Simulation summary

amorphous Ga-Zn-O with Ga:Zn = 2:1, O atom (bonded to 1 Ga and 2 Zn; 2.39 Å from the defect) at interstitial H (charge -1; as H on metal; nearest metals Ga at 1.7 Å, Ga at 1.8 Å, Zn at 2.7 Å, Zn at 3.0 Å and Ga at 3.1 Å) by r2SCAN meta-GGA (remark: not checked against measurements; a learned potential made the glass; usually not the lowest form at this charge; without the cell's charged background, about 0.2 eV higher per unit of positive charge; with the core hole its sign may differ) -> O 1s binding energy shift in the initial-state approximation, relative to the O mean in the pristine film -0.63 eV, initial-state chemical shift of the O 1s XPS binding energy from the same atom's defect-free value -0.48 eV
amorphous In-Ga oxide (In:Ga = 2:1), O atom (bonded to 3 In and 1 Ga; 2.97 Å from the defect) at interstitial H (charge +1; as a hydroxyl; nearest metals In at 2.5 Å, In at 2.7 Å, Ga at 2.7 Å, In at 2.7 Å and In at 2.9 Å) by LAK on r2SCAN geometries (remark: such values missed their lab check; a learned potential made the glass) -> ¹⁷O QCC (C_Q) -1.91 MHz